DFT results

Formula & System & Method & Remark & Result \\
\hline
hydroxylated monoclinic HfO2(-111), with 2.3 terminal OH and 2.3 bridging OH per nm² & Cl atom (in Cl2OV; bonded to V, and to Hf of the surface) of the adsorbed product of the step O-H* + VOCl3 → O-VOCl2* + HCl, coverage 0.76 per nm² & PBEsol ΔSCF on r²SCAN+rVV10 geometries & not checked against measurements; the product may have lower forms & Cl 2p3/2 XPS chemical shift referenced to the Cl atom bonded to V in the free VOCl3 molecule -2.43 eV \\
bare bixbyite In2O3(111) & Cl atom (bonded to Hf; one of 3 alike) of intact adsorbed HfCl4, coverage 0.56 per nm² & r²SCAN ΔSCF on r²SCAN+rVV10 geometries & not checked against measurements; partly dissociated, with a bond stretched by over 18%; at best metastable, as a reacted form is lower & Cl 2p3/2 XPS chemical shift referenced to the Cl atom bonded to Hf in the free HfCl4 molecule -2.32 eV; Cl 2p3/2 CLS in the initial-state approximation, relative to Cl bonded to Hf in isolated HfCl4 molecules -1.31 eV; electronic relaxation part of the chlorine 2p3/2 XPS shift, referenced to Cl attached to Hf in HfCl4 vapour -1.01 eV \\
p(2×2) asymmetric-dimer phase of clean Si0.5Ge0.5(100) & Cl atom (bonded to Hf; one of 2 alike) of intact adsorbed HfCl4, coverage 0.82 per nm² & HSE06 ΔSCF on r²SCAN+rVV10 geometries & not checked against measurements; one random arrangement of the alloy; less sure, as electrons probably drifted into a level that the hole pulls down & Cl 2p3/2 XPS chemical shift referenced to the Cl atom bonded to Hf in the free HfCl4 molecule -2.44 eV \\
adsorbate-free Ir (111) facet & Cl atom (bonded to 3 Ir of the surface) of the adsorbed product of the step TiCl4 → TiCl3* + Cl*, coverage 0.98 per nm² & RPBE ΔSCF on r²SCAN+rVV10 geometries & not checked against measurements; the product may have lower forms & BE(Cl 2p3/2) + Φ(adsorbate-free surface) − BE(Cl 2p3/2, Cl bonded to Ti in TiCl4 gas) -1.74 eV \\
2×1-reconstructed Si(100) slab with both atoms of every dimer singly Br-terminated & Cl atom (in Cl2MoO2; bonded to Mo; one of 2 alike) of reacted MoO2Cl2 (turned into BrCl2MoO2 (with Br from the slab, on Si)), coverage 0.85 per nm² & HSE06 ΔSCF on r²SCAN+rVV10 geometries & not checked against measurements; other products may be lower; less sure, as electrons probably drifted into a level that the hole pulls down & Cl 2p3/2 XPS chemical shift referenced to the Cl atom bonded to Mo in the free MoO2Cl2 molecule -2.95 eV \\
adsorbate-free Cu (111) facet & Cl atom (bonded to 3 Cu of the surface) of reacted WO2Cl2 (split into ClO2W (on Cu) and Cl (on Cu)), coverage 1.14 per nm² & RPBE ΔSCF on r²SCAN+rVV10 geometries & not checked against measurements; other products may be lower & BE(Cl 2p3/2) + Φ(adsorbate-free surface) − BE(Cl 2p3/2, Cl bonded to W in WO2Cl2 gas) -3.78 eV \\
adsorbate-free Mo (110) facet & Cl atom (in Cl3OW; bonded to W) of reacted WOCl4 (split into Cl3OW (on Mo) and Cl (on Mo)), coverage 0.89 per nm² & PBEsol ΔSCF on r²SCAN+rVV10 geometries & not checked against measurements; other products may be lower & BE(Cl 2p3/2) + Φ(adsorbate-free surface) − BE(Cl 2p3/2, Cl bonded to W in WOCl4 gas) -2.69 eV \\
adsorbate-free Ti (0001) facet & Cl atom (in Cl4W; bonded to W, and to 2 Ti of the surface; one of 4 alike) of the adsorbed product of the step WCl5 → WCl4* + Cl*, coverage 0.84 per nm² & PBEsol ΔSCF on r²SCAN+rVV10 geometries & not checked against measurements; the product may have lower forms & BE(Cl 2p3/2) + Φ(adsorbate-free surface) − BE(Cl 2p3/2, Cl bonded to H in HCl gas) -3.13 eV \\
GaN(0001), with OH on three in four of the top Ga atoms and H2O on the rest & Cl atom (bonded to Ga of the surface; accepting an H bond from O) of reacted SiMe3Cl (split into C3H10OSi (with OH from the slab, with no bond to the surface) and Cl (on Ga)), coverage 0.95 per nm² & PBEsol ΔSCF on r²SCAN+rVV10 geometries & not checked against measurements; the slab has an unscreened polarization field; the surface is metastable, as it has a lower form; other products may be lower & core-level shift (CLS) of Cl 2p3/2 with respect to Cl bound to Si in the free chlorotrimethylsilane molecule -1.82 eV \\
pristine (110) facet of rutile-type TiO2 & Cl atom (bonded to Ti of the surface) of reacted MoO2Cl2 (split into ClMoO2 (on O and Ti) and Cl (on Ti)), coverage 0.87 per nm² & HSE06 ΔSCF on r²SCAN+rVV10 geometries & not checked against measurements; other products may be lower & Cl 2p3/2 XPS chemical shift referenced to the Cl atom bonded to Mo in the free MoO2Cl2 molecule -2.57 eV \\
clean β-Ga2O3(010) surface & Cl atom (in Cl3Ti; bonded to Ti) of the adsorbed product of the step TiCl4 → TiCl3* + Cl*, coverage 0.73 per nm² & HSE06 ΔSCF on r²SCAN+rVV10 geometries & not checked against measurements; the surface is metastable, as it has a lower form; the product may have lower forms & Cl 2p3/2 XPS chemical shift referenced to the Cl atom bonded to Ti in the free TiCl4 molecule -0.96 eV \\
clean NiSi(010) (Pnma setting, b the shortest axis) & Cl atom (bonded to Si, and to Ni of the surface) of intact adsorbed SiCl2, coverage 0.89 per nm² & RPBE ΔSCF on r²SCAN+rVV10 geometries & not checked against measurements; the thin slab distorts; the surface is metastable, as it has a lower form; at best metastable, as a reacted form is lower & BE(Cl 2p3/2) + Φ(adsorbate-free surface) − BE(Cl 2p3/2, Cl bonded to Si in SiCl2 gas) -2.30 eV \\
adsorbate-free Pt (111) facet & Cl atom (bonded to Si, and to Pt of the surface) of intact adsorbed SiMe3Cl, coverage 0.94 per nm² & RPBE ΔSCF on r²SCAN+rVV10 geometries & not checked against measurements; at best metastable, as a reacted form is lower & core-level Cl 2p3/2 binding-energy shift (relative to Cl bonded to Si in gaseous SiMe3Cl, after adding the adsorbate-free surface's work function) -0.79 eV \\
β-Si3N4(0001):F,NH (6.0 and 6.0 nm⁻²) & Cl atom (bonded to Zr; one of 4 alike) of intact adsorbed ZrCl4, coverage 0.67 per nm² & PBEsol ΔSCF on r²SCAN+rVV10 geometries & not checked against measurements & Cl 2p3/2 XPS chemical shift referenced to the Cl atom bonded to Zr in the free ZrCl4 molecule -1.40 eV \\
CoSi2(111) (bare, Si-Co-Si termination) & Cl atom (bonded to Al, and to Si of the surface; one of 2 alike) of intact adsorbed AlMeCl2, coverage 0.91 per nm² & PBEsol ΔSCF on r²SCAN+rVV10 geometries & not checked against measurements; at best metastable, as a reacted form is lower & core-level Cl 2p3/2 binding-energy shift (relative to Cl bonded to Al in gaseous AlMeCl2, after adding the adsorbate-free surface's work function) -1.66 eV \\
bare cubic TaN(100), distorted & Cl atom (bonded to Ta of the surface) of reacted InCl3 (split into Cl2In (on Ta) and Cl (on Ta)), coverage 0.65 per nm² & r²SCAN ΔSCF on r²SCAN+rVV10 geometries & not checked against measurements; the thin slab distorts; the surface is metastable, as it has a lower form; the slab is probably too thin, so it may be 0.4 eV off; other products may be lower & BE(Cl 2p3/2) + Φ(adsorbate-free surface) − BE(Cl 2p3/2, Cl bonded to In in InCl3 gas) -4.25 eV; Cl 2p3/2 BE shift, initial-state part (adsorbate-free surface WF added, reference: Cl bonded to In in gas-phase InCl3) -1.97 eV; Cl 2p3/2 BE shift due to final-state effects, referenced to Cl bound to In in InCl3 vapor (WF of the adsorbate-free surface added to the BE) -2.28 eV \\